[RPBE//r²SCAN+rVV10] surface-hydroxylated m-ZrO2(-111) having 4.5 bridging hydroxyls (OH) per nm² and then taking up 4.5 HF/nm², removal of one surface atom as H2O(g), surface unit cell of 1.33 nm² (remark: not checked against measurements; a rebuilt layer, which a real surface needn't reach; an upper bound): removal energy at the easiest site found, with any ligands taken from the surface = 0.67 eV
[rev-vdW-DF2//r²SCAN+rVV10] bare Ge(100), with buckled dimers (p(2×2)), removal of one surface atom as Ge(g), 1.28 nm² cell (remark: not checked against measurements; an upper bound): removal energy at the easiest site found, with any ligands taken from the surface = 4.58 eV
[r²SCAN+rVV10] hydroxylated α-Al2O3(0001) with 15.3 bridge-bonded OH per nm², in which 15.3 OH per nm² have been substituted by F, removal of one surface atom as AlF3(g), surface unit cell of 1.37 nm² (remark: not checked against measurements; an upper bound): removal energy at the easiest site found, with any ligands taken from the surface = 4.73 eV
[RPBE//r²SCAN+rVV10] (111)-oriented bixbyite In2O3 fluorinated to 3.4 bridging F per nm² and then covered with 4.5 adsorbed HF per nm², removal of one surface atom as H2O(g), surface unit cell of 1.78 nm² (remark: not checked against measurements; a rebuilt layer, which a real surface needn't reach; an upper bound): removal energy at the easiest site found, with any ligands taken from the surface = 0.51 eV
[HSE06//r²SCAN+rVV10] previously adsorbate-free (110) face of rutile-structure TiO2 loaded with 2.6 HF per square nanometer, removal of one surface atom as H2O(g), surface unit cell of 1.15 nm² (remark: not checked against measurements; a rebuilt layer, which a real surface needn't reach; an upper bound; sensitive to the slab's thickness): removal energy at the easiest site found, with any ligands taken from the surface = 0.92 eV
[rev-vdW-DF2//r²SCAN+rVV10] single-layer MoS2 after substitution of 2 O for each of 11.5 S atoms per nm², removal of one surface atom as MoO3(g), surface unit cell of 1.40 nm² (remark: not checked against measurements; a rebuilt layer, which a real surface needn't reach; an upper bound): removal energy at the easiest site found, with any ligands taken from the surface = 5.53 eV
[rev-vdW-DF2//r²SCAN+rVV10] initially bare Al(110), after adsorbing 8.9 Br per nm², removal of one surface atom as AlBr(g), 0.90 nm² cell (remark: not checked against measurements; a rebuilt layer, which a real surface needn't reach; an upper bound): removal energy at the easiest site found, with any ligands taken from the surface = 1.84 eV
[r²SCAN+rVV10] (0001)-oriented 4H-SiC bearing a single OH on every first-layer Si, following ligand exchange of OH for F at an areal density of 1.0 × 10¹⁴ cm⁻², removal of one surface atom as SiF(g), surface unit cell of 0.98 nm² (remark: not checked against measurements; an upper bound; on the hexagonally stacked one of this polytype's two terraces; the starting surface has a lower form): removal energy at the easiest site found, with any ligands taken from the surface = 9.75 eV
[r²SCAN+rVV10] Cl-exchanged Si(100)-(2×1):H (one H per dimer atom) with 5.1 H per nm² converted to Cl, removal of one surface atom as SiCl(g), surface unit cell of 1.18 nm² (remark: not checked against measurements; an upper bound): removal energy at the easiest site found, with any ligands taken from the surface = 6.18 eV
[r²SCAN+rVV10] copper (111) surface, bare before adsorption, with 4.6 × 10¹⁴ I atoms/cm² adsorbed, removal of one surface atom as CuI2(g), surface unit cell of 0.66 nm² (remark: not checked against measurements; an upper bound): removal energy at the easiest site found, with any ligands taken from the surface = 5.65 eV
[r²SCAN+rVV10] initially bare Ir(111), after adsorbing 1.3 Br per nm², removal of one surface atom as Ir(g), 0.76 nm² cell (remark: not checked against measurements; an upper bound): removal energy at the easiest site found, with any ligands taken from the surface = 9.00 eV
[rev-vdW-DF2//r²SCAN+rVV10] clean C(100)-(2×1) surface of diamond, with symmetric dimers, after uptake of 7.9 H atoms/nm², removal of one surface atom as CH2(g), surface unit cell of 1.01 nm² (remark: not checked against measurements; an upper bound; r2SCAN+rVV10's magnetism here may be an artefact): removal energy at the easiest site found, with any ligands taken from the surface = 10.31 eV
[r²SCAN+rVV10] initially bare InP(110), after adsorbing 8.2 Cl per nm², removal of one surface atom as PCl3(g), 1.47 nm² cell (remark: not checked against measurements; a rebuilt layer, which a real surface needn't reach; an upper bound): removal energy at the easiest site found, with any ligands taken from the surface = 2.37 eV
[RPBE//r²SCAN+rVV10] nickel (111) surface, bare before adsorption, with 9.6 × 10¹⁴ Cl atoms/cm² adsorbed, removal of one surface atom as Ni(g), surface unit cell of 0.62 nm² (remark: not checked against measurements; an upper bound; its electronic state is in doubt): removal energy at the easiest site found, with any ligands taken from the surface = 4.14 eV
[rev-vdW-DF2//r²SCAN+rVV10] initially bare MgO(100), after adsorbing 17.0 HF per nm², removal of one surface atom as MgF2(g), 1.41 nm² cell (remark: not checked against measurements; a rebuilt layer, which a real surface needn't reach; an upper bound): removal energy at the easiest site found, with any ligands taken from the surface = 3.44 eV
[rev-vdW-DF2//r²SCAN+rVV10] rearranged form of fluorinated β-Ga2O3(010), with terminal F and bridging F, after replacing 1.5 O per nm² by 2 F each, removal of one surface atom as GaF3(g), surface unit cell of 1.37 nm² (remark: not checked against measurements; an upper bound): removal energy at the easiest site found, with any ligands taken from the surface = 2.54 eV
[r²SCAN+rVV10] initially bare Pt(110), after adsorbing 2.3 Cl per nm², removal of one surface atom as PtCl2(g), 0.87 nm² cell (remark: not checked against measurements; an upper bound; its electronic state is in doubt; r2SCAN+rVV10's magnetism here may be an artefact): removal energy at the easiest site found, with any ligands taken from the surface = 5.38 eV
[rev-vdW-DF2//r²SCAN+rVV10] Si0.5Ge0.5(100)-(2×1), with one Cl on each dimer atom, after replacing 0.8 Cl per nm² by F, removal of one surface atom as SiF(g), surface unit cell of 1.23 nm² (remark: not checked against measurements; an upper bound; one random arrangement of the alloy): removal energy at the easiest site found, with any ligands taken from the surface = 4.89 eV
[RPBE//r²SCAN+rVV10] silver (100) surface, bare before adsorption, with 0.8 × 10¹⁴ Br atoms/cm² adsorbed, removal of one surface atom as AgBr(g), surface unit cell of 1.33 nm² (remark: not checked against measurements; an upper bound): removal energy at the easiest site found, with any ligands taken from the surface = 2.05 eV
[r²SCAN+rVV10] Cl/O/Mo(110) (14.3 Cl nm⁻² adsorbed after ½ ML O in threefold hollows with 2×1 order), removal of one surface atom as MoOCl4(g), surface unit cell of 1.12 nm² (remark: not checked against measurements; a rebuilt layer, which a real surface needn't reach; an upper bound): removal energy at the easiest site found, with any ligands taken from the surface = 2.25 eV
[rev-vdW-DF2//r²SCAN+rVV10] F-substituted fluorinated rutile SnO2(110) (3.1 O/nm² replaced, 2 F per O, starting from 4.7 terminal and 4.7 bridge-bonded F/nm²), removal of one surface atom as SnF4(g), surface unit cell of 1.29 nm² (remark: not checked against measurements; a rebuilt layer, which a real surface needn't reach; an upper bound; sensitive to the slab's thickness): removal energy at the easiest site found, with any ligands taken from the surface = 0.68 eV
[r²SCAN+rVV10] hydroxylated wurtzite ZnO(0001), with 5.6 bridging OH per nm², after adsorbing 3.7 HCl per nm², removal of one surface atom as H2O(g), 1.08 nm² cell (remark: not checked against measurements; a rebuilt layer, which a real surface needn't reach; an upper bound; the polar slab has an unscreened field): removal energy at the easiest site found, with any ligands taken from the surface = 1.32 eV
[RPBE//r²SCAN+rVV10] GaN(0001) with 75% of the surface Ga atoms terminated by OH and 25% by H2O, after replacement of 5.7 OH/nm² with Cl, removal of one surface atom as GaCl3(g), surface unit cell of 1.05 nm² (remark: not checked against measurements; a rebuilt layer, which a real surface needn't reach; an upper bound; the polar slab has an unscreened field; the starting surface has a lower form): removal energy at the easiest site found, with any ligands taken from the surface = 2.53 eV
[rev-vdW-DF2//r²SCAN+rVV10] TiN(111), with a full layer of O in the places of the next N, after adsorbing 9.7 F per nm², removal of one surface atom as TiF4(g), surface unit cell of 0.93 nm² (remark: not checked against measurements; a rebuilt layer, which a real surface needn't reach; an upper bound): removal energy at the easiest site found, with any ligands taken from the surface = 1.73 eV
[HSE06//r²SCAN+rVV10] initially bare monoclinic HfO2(-111), after replacing 5.3 O per nm² by 2 Br each, removal of one surface atom as HfBr4(g), 1.31 nm² cell (remark: not checked against measurements; a rebuilt layer, which a real surface needn't reach; an upper bound): removal energy at the easiest site found, with any ligands taken from the surface = 1.32 eV
[rev-vdW-DF2//r²SCAN+rVV10] initially bare amorphous InGaZnO4 surface after substitution of 2 Cl for each of 1.7 O atoms per nm², removal of one surface atom as ZnCl2(g), surface unit cell of 1.16 nm² (remark: not checked against measurements; an upper bound; one patch of a glass that a learned potential made): removal energy at the easiest site found, with any ligands taken from the surface = 2.74 eV
[rev-vdW-DF2//r²SCAN+rVV10] F adsorbed on clean NiAl(110), coverage 17.3 nm⁻², removal of one surface atom as AlF3(g), surface unit cell of 0.92 nm² (remark: not checked against measurements; a rebuilt layer, which a real surface needn't reach; an upper bound): removal energy at the easiest site found, with any ligands taken from the surface = 2.43 eV
[rev-vdW-DF2//r²SCAN+rVV10] initially bare NiSi(010), in the setting Pnma, whose b is the shortest axis, after adsorbing 3.5 F per nm², removal of one surface atom as NiF2(g), 1.13 nm² cell (remark: not checked against measurements; an upper bound; the starting surface has a lower form): removal energy at the easiest site found, with any ligands taken from the surface = 6.82 eV
[rev-vdW-DF2//r²SCAN+rVV10] initially clean β-Si3N4(10-10) with 4.5 N/nm² replaced by F (3 F per N), removal of one surface atom as SiF4(g), surface unit cell of 1.32 nm² (remark: not checked against measurements; a rebuilt layer, which a real surface needn't reach; an upper bound): removal energy at the easiest site found, with any ligands taken from the surface = 5.45 eV
[rev-vdW-DF2//r²SCAN+rVV10] formerly bare RuO2(110) after exchanging 3.4 O per nm² for Cl at 2 Cl per O, removal of one surface atom as RuCl4(g), surface unit cell of 1.18 nm² (remark: not checked against measurements; an upper bound; its electronic state is in doubt; r2SCAN+rVV10's magnetism here may be an artefact): removal energy at the easiest site found, with any ligands taken from the surface = 6.26 eV
[r²SCAN+rVV10] initially bare CoSi2(111), ending in a Si-Co-Si trilayer, after adsorbing 16.4 H per nm², removal of one surface atom as CoH(g), surface unit cell of 1.10 nm² (remark: not checked against measurements; an upper bound): removal energy at the easiest site found, with any ligands taken from the surface = 5.41 eV
[RPBE//r²SCAN+rVV10] AlN(10-10), with one F on each top Al and one H on each top N, after replacing 4.3 N per nm² by 3 F each, removal of one surface atom as AlF3(g), 0.93 nm² cell (remark: not checked against measurements; a rebuilt layer, which a real surface needn't reach; an upper bound): removal energy at the easiest site found, with any ligands taken from the surface = 1.46 eV